Simulation summary

At the r2SCAN level, an yttrium dopant on a silicon site in 4H-SiC in P63mc (in its lowest form at each charge) (remark: not checked against measurements) shows an algebraically smallest eigenvalue of P_ij, the elastic dipole tensor, in the 0 charge state (positive if the crystal expands) of 15.2 eV, a P_2 (q = 0), elastic dipole tensor eigenvalue with P_1 ≤ P_2 ≤ P_3 (positive for expansion) of 21.4 eV and an elastic dipole tensor, max. principal value (q = 0, > 0 for expansion) of 23.6 eV.
According to r2SCAN, an O atom (bonded to 2 In and 1 Ga; 3.71 Å from the defect) at an O vacancy holding one H (charge +1; as H on metal; the missing O was bonded to 2 In and 2 Zn; nearest metals In at 2.2 Å, Zn at 2.3 Å, Zn at 3.2 Å, In at 3.3 Å and Ga at 3.5 Å) in amorphous InGaZnO4 of low density (5.24 g/cm³) (remark: not checked against measurements; a learned potential made the glass; includes a lasting rearrangement of the glass; without the cell's charged background, about 0.2 eV higher per unit of positive charge; with the core hole its sign may differ) has a ΔE_B(O 1s, initial state) with respect to the pristine-film O average of -0.29 eV and an O 1s binding energy shift without final-state effects, relative to the same atom in the absence of the defect of 0.06 eV.
At the LAK on r2SCAN geometries level, an O atom (bonded to 3 In and 1 Ga; 3.69 Å from the defect) at an O vacancy (charge +2; the missing O was bonded to 3 In; nearest metals In at 2.6 Å, In at 2.6 Å, In at 2.7 Å, In at 3.1 Å and In at 3.5 Å) in amorphous In-Ga-Zn oxide (In:Ga:Zn = 3:1:1) (remark: such values missed their lab check; a learned potential made the glass) shows a ¹⁷O quadrupole coupling constant (C_Q) of 2.85 MHz.
According to PBE0-D3(BJ), the gas-phase reaction MoCl4(PMe3)2 + H2 → MoHCl3(PMe3)2 + HCl (remark: not checked against measurements) has a ΔrH(298 K) of 80.7 kJ mol⁻¹ and a ΔS of reaction at T = 298 K and p = 1 bar of 19 J/(mol K).